[RPBE//rev-vdW-DF2] the reaction CoCl2* → CoCl* + Cl* on Co/Si-terminated CoSi(100) precovered with 6.8 CH3 per nm², 1.17 nm² cell (remark: the barrier may be too high, as the path starts above the reactants' lowest state; the layer rearranges into a higher form than its reference, and a lower one may exist): transition-state energy referenced to the vapour-phase reactant = -0.37 eV, TS energy shift, covered minus clean surface, gas-referenced = 1.74 eV
[optB88-vdW//rev-vdW-DF2] SiCl₄* → SiCl₃* + Cl* on Nb-precovered, Si-terminated NbSi₂(101̄2) (16.9 Nb/nm²), in-plane cell area 1.53 nm² (remark: the same calculation in rev-vdW-DF2 missed its lab check on clean surfaces' barriers; the surface itself rearranges; the layer rearranges into a lower form than its reference; the layer is metastable; only an estimate, as no saddle converged; a reactant or product has no intact minimum): transition-state energy referenced to the vapour-phase reactant = -0.92 eV, TS energy shift, covered minus clean surface, gas-referenced = -0.90 eV
[rev-vdW-DF2] the reaction Al(CH3)2Cl* → Al(CH3)2* + Cl* on Al/Co-terminated CoAl(110) precovered with 14.3 Al per nm², 0.91 nm² cell (remark: this method missed its lab check on clean surfaces' barriers; further bonds break past the saddle): transition-state energy referenced to the vapour-phase reactant = -1.41 eV
[RPBE//rev-vdW-DF2] reaction Cu(hfac)2* → Cu(CF3C(O)CC(CF3)O)(hfac)* + H* on Al-terminated θ-CuAl2(001) precovered with 1.6 CH3CH(CH2)CH3 per nm², 1.83 nm² cell, hfac: hexafluoroacetylacetonate (remark: the layer has a lower arrangement that the search missed; the surface itself rearranges; the layer rearranges into a lower form than its reference): transition-state energy referenced to the vapour-phase reactant = 0.18 eV, TS energy shift, covered minus clean surface, gas-referenced = 1.13 eV
[rev-vdW-DF2] the reaction Mo(C6H6)2* → Mo(cyclo[CCHCHCHCHCH])(C6H6)* + H* on Mo(321) precovered with 10.8 NH per nm², 1.67 nm² cell (remark: this method missed its lab check on clean surfaces' barriers): transition-state energy referenced to the vapour-phase reactant = 0.06 eV
[rev-vdW-DF2] surface step H₂* → 2 H* over Al-terminated Al₃Ta(110) carrying 8.6 Cl per nm², in-plane cell area 1.4 nm² (remark: this method missed its lab check on clean surfaces' barriers; the layer has a lower arrangement that the search missed; the surface itself rearranges; may include a further rebuilding of the surface; the saddle is mainly another motion than the bond's breaking): transition-state energy referenced to the vapour-phase reactant = 0.72 eV
[r2SCAN+rVV10//rev-vdW-DF2] reaction HCl* → Cl* + H* on Si-terminated CoSi₂(111) precovered with 9.9 Cl per nm², in-plane cell area 1.12 nm² (remark: the same calculation in rev-vdW-DF2 missed its lab check on clean surfaces' barriers; the layer has a lower arrangement that the search missed; the surface itself rearranges; counts from the reactant's rearranged layer; may include a further rebuilding of the surface): transition-state energy referenced to the vapour-phase reactant = 0.92 eV, TS energy shift, covered minus clean surface, gas-referenced = 0.93 eV
[rev-vdW-DF2] TaBr₅* → TaBr₄* + Br* on the Si-terminated TaSi₂(101̄2) surface with 6.5 CH₃/nm² preadsorbed, in-plane cell area 1.53 nm² (remark: this method missed its lab check on clean surfaces' barriers; the saddle has no imaginary mode on a rigid slab; the surface itself rearranges; the layer rearranges into a higher form than its reference, and a lower one may exist; getting through the layer probably has a higher barrier): transition-state energy referenced to the vapour-phase reactant = -0.31 eV
[RPBE//rev-vdW-DF2] reaction SiH3N(CH3)2* → N(CH3)2* + SiH3* on Si-terminated MnP-type RhSi(011) (axes b < a < c) precovered with 7.6 Cl per nm², in-plane cell area 1.58 nm² (remark: any barrier to entering the layer is left out): transition-state energy referenced to the vapour-phase reactant = 1.81 eV
[r2SCAN+rVV10//rev-vdW-DF2] Ir(CH₂CHCH₂)(CO)₃(a) → Ir(CH₂CHCH₂)(CO)₂(a) + CO(a) on oxygen-precovered iridium (111) at 7.4 O nm⁻², in-plane cell area 1.61 nm² (remark: the same calculation in rev-vdW-DF2 missed its lab check on clean surfaces' barriers): transition-state energy referenced to the vapour-phase reactant = -3.15 eV
[rev-vdW-DF2] chd* → cyclo[CH₂CHCHCHCHCH]* + H* on the (0001) facet of Ru precovered with 5.9 CH₃ per square nanometre, 1.02 nm² cell, chd: 1,3-cyclohexadiene (remark: this method missed its lab check on clean surfaces' barriers; any barrier to entering the layer is left out): transition-state energy referenced to the vapour-phase reactant = -0.99 eV
[optB88-vdW//rev-vdW-DF2] reaction Ni(CO)4* → Ni(CO)3* + CO* on Ni-terminated δ-Ni2Si(100) (axes b < a < c) precovered with 4.8 I per nm², in-plane cell area 1.05 nm² (remark: the same calculation in rev-vdW-DF2 missed its lab check on clean surfaces' barriers; the saddle has no imaginary mode on a rigid slab; the layer rearranges into a higher form than its reference, and a lower one may exist): transition-state energy referenced to the vapour-phase reactant = -1.87 eV
[r2SCAN+rVV10//rev-vdW-DF2] reaction Si2H6* → 2 SiH3* on Si-terminated C54-TiSi2(111) precovered with 15.4 F per nm², in-plane cell area 1.36 nm² (remark: the same calculation in rev-vdW-DF2 missed its lab check on clean surfaces' barriers; the layer has a lower arrangement that the search missed; the surface itself rearranges; counts from the reactant's rearranged layer; the top may be too high, as its layer is in a higher form than the reactant's; may include a further rebuilding of the surface; only an estimate, as no saddle converged): transition-state energy referenced to the vapour-phase reactant = 2.80 eV
[rev-vdW-DF2] the reaction Ru(chd)(CO)3* → Ru(CO)3* + chd* on Al-terminated RuAl(100) precovered with 22.3 Ru per nm², 1.61 nm² cell, chd: 1,3-cyclohexadiene (remark: this method missed its lab check on clean surfaces' barriers; the barrier may be too high, as the path starts above the reactants' lowest state; the program warned about an electronic state; the search may have missed a lower arrangement of the layer): transition-state energy referenced to the vapour-phase reactant = -4.91 eV
[optB88-vdW//rev-vdW-DF2] the reaction Ni(iPr-amd)2* → Ni(CH3CH(CH3)NC(CH3)NC(CH3)CH3)(iPr-amd)* + H* on Al/Ni-terminated NiAl(110) precovered with 1.8 CH3CH(CH2)CH3 per nm², 1.64 nm² cell, iPr-amd: N,N'-diisopropylacetamidinate (remark: the same calculation in rev-vdW-DF2 missed its lab check on clean surfaces' barriers; any barrier to entering the layer is left out): transition-state energy referenced to the vapour-phase reactant = -1.02 eV
[RPBE//rev-vdW-DF2] H transfer to the surface (SiH₃CH₃* → SiH₂CH₃* + H*) on the Si-terminated (112) slab of tetragonal WSi₂ with a preadsorbed Br layer of 6.4 atoms nm⁻², in-plane cell area 1.24 nm² (remark: the layer has a lower arrangement that the search missed; the surface itself rearranges): transition-state energy referenced to the vapour-phase reactant = 1.79 eV
[optB88-vdW//rev-vdW-DF2] decomposition of SiH₃CH₃* to CH₃* + SiH₃* on t-MoSi₂(112) with Si termination and a precoverage of 19.4 Mo/nm², in-plane cell area 1.24 nm² (remark: the same calculation in rev-vdW-DF2 missed its lab check on clean surfaces' barriers): transition-state energy referenced to the vapour-phase reactant = -1.51 eV
[RPBE//rev-vdW-DF2] surface reaction SiCl₃F* → SiCl₂F* + Cl* over ZrSi₂(021), Si-terminated, axes c < a < b (remark: DFT didn't follow the whole path): transition-state energy referenced to the vapour-phase reactant = 0.84 eV
[optB88-vdW//rev-vdW-DF2] reaction IrCl(CO)3* → Ir(CO)3* + Cl* on Si-terminated IrSi(011) (axes b < a < c) precovered with 7.6 CH3 per nm², in-plane cell area 1.57 nm² (remark: the same calculation in rev-vdW-DF2 missed its lab check on clean surfaces' barriers; the saddle has no imaginary mode on a rigid slab; the surface itself rearranges; the layer rearranges into a higher form than its reference, and a lower one may exist): transition-state energy referenced to the vapour-phase reactant = 0.73 eV
[rev-vdW-DF2] splitting of surface-bound AlCl₃ into surface-bound AlCl₂ and Cl on the Al/Ir-terminated (110) face of IrAl already carrying 3.9 adsorbed aluminum atoms per square nanometer, in-plane cell area 1.02 nm² (remark: this method missed its lab check on clean surfaces' barriers): transition-state energy referenced to the vapour-phase reactant = -1.44 eV
[RPBE//rev-vdW-DF2] SiH₃N(CH₃)₂* → SiH₂N(CH₃)₂* + H* on a NiSi(111) slab (Ni/Si-terminated) with a preadsorbed Cp coverage of 1.9 nm⁻², in-plane cell area 1.54 nm² (remark: the saddle has no imaginary mode on a rigid slab; any barrier to entering the layer is left out; the saddle is mainly another motion than the bond's breaking): transition-state energy referenced to the vapour-phase reactant = 0.64 eV
[optB88-vdW//rev-vdW-DF2] *SiCl₂I₂ → *SiClI₂ + *Cl on the Si/Ti-terminated Ti₅Si₃(0001) facet (remark: the same calculation in rev-vdW-DF2 missed its lab check; the program warned about an electronic state; it probably has a faster way to split; only an estimate, as no saddle converged; a reactant or product has no intact minimum): transition-state energy referenced to the vapour-phase reactant = -2.98 eV
[optB88-vdW//rev-vdW-DF2] the reaction SiH2I2* → SiHI2* + H* on Si-terminated Mo3Si(110) precovered with 3.7 N(CH3)2 per nm², 1.35 nm² cell (remark: the same calculation in rev-vdW-DF2 missed its lab check on clean surfaces' barriers; the layer rearranges into a higher form than its reference, and a lower one may exist; the search may have missed a lower arrangement of the layer; any barrier to entering the layer is left out): transition-state energy referenced to the vapour-phase reactant = -1.00 eV
[r2SCAN+rVV10//rev-vdW-DF2] the reaction CH3OH* → CH2OH* + H* on Rh(211) precovered with 1.7 acac per nm², 1.78 nm² cell, acac: acetylacetonate (remark: the same calculation in rev-vdW-DF2 missed its lab check on clean surfaces' barriers; the barrier may be too high, as the path starts above the reactants' lowest state; any barrier to entering the layer is left out; the slab's lower magnetic state isn't used): transition-state energy referenced to the vapour-phase reactant = -0.46 eV
[r2SCAN+rVV10//rev-vdW-DF2] surface reaction Ti(CH₃)Cl₃(a) → Ti(CH₂)Cl₃(a) + H(a) on the Al termination of Al₃Ti(110) in the presence of 17.1 preadsorbed Al atoms per nm², in-plane cell area 1.4 nm² (remark: the same calculation in rev-vdW-DF2 missed its lab check on clean surfaces' barriers; DFT didn't follow the whole path): transition-state energy referenced to the vapour-phase reactant = -0.28 eV
[r2SCAN+rVV10//rev-vdW-DF2] the reaction PtCl2(CO)2* → PtCl2(CO)* + CO* on Si-terminated PtSi(011) (axes b < a < c) precovered with 2.5 H per nm², 1.58 nm² cell (remark: the same calculation in rev-vdW-DF2 missed its lab check on clean surfaces' barriers; a lower path, on which other bonds change too, may exist; any barrier to entering the layer is left out): transition-state energy referenced to the vapour-phase reactant = -1.89 eV
[RPBE//rev-vdW-DF2] the reaction SiH3N(CH3)2* → N(CH3)2* + SiH3* on Si-terminated NiSi2(111) precovered with 3.5 N(CH3)2 per nm², 1.15 nm² cell (remark: the layer rearranges into a higher form than its reference, and a lower one may exist): transition-state energy referenced to the vapour-phase reactant = 3.13 eV